Computed values

- SiH₂CH₃* on Si-terminated CoSi₂(111) precovered by PF₃* at 1.8 nm⁻², 1.12 nm² of surface per periodic cell: rev-vdW-DF2 shortest Si–Co bond length between adsorbate and surface 2.26 Å, shortest silicon-silicon bond from adsorbate to surface 2.49 Å, shortest H–Si bond length between adsorbate and surface 1.71 Å, d_C–H of the adsorbed species 1.10 Å, d_C–Si of the adsorbed species 1.88 Å, longest Si–H bond in the adsorbed species 1.68 Å